First-principles data

K2Li2PtO4 in C2/m, -0.5% uniaxial strain along [001] / HSE06 / longest O bond length in the first coordination shell: 2.066 Å / mean strain normal to the load axis: 0.123 %
SnHfSiGeO₇ in P1, No. 1, uniaxial [001] strain of -3.6% / r2SCAN / longest O bond length in the first coordination shell: 1.773 Å / mean strain normal to the load axis: 0.961 %
Ag2Au2SnPbO4 in C2, +0.5% biaxial strain in the (001) plane / r2SCAN / longest O bond length in the first coordination shell: 2.327 Å
Gd₂Si₂O₇ in C2/m, No. 12, -0.75% (100) biaxial strain / PBEsol / longest O bond length in the first coordination shell: 1.647 Å / lattice strain Δd/d0 of the (100) planes: 0.650 %
PdSeO₄ in C2/c, No. 15, uniaxial [100] strain of +2.4% / PBEsol / longest O bond length in the first coordination shell: 1.684 Å / mean strain normal to the load axis: -1.437 %
CaGeO₃ perovskite in Pnma, No. 62, uniaxial [001] strain of +1% / r2SCAN / longest O bond length in the first coordination shell: 1.913 Å / mean strain normal to the load axis: -0.270 %
pseudowollastonite-type SrSiO₃, -0.8% (100) biaxial strain / HSE06 / longest O bond length in the first coordination shell: 1.670 Å / lattice strain Δd/d0 of the (100) planes: 0.630 %
Zr3NiO in Cmcm / r2SCAN / longest O bond length in the first coordination shell: 2.311 Å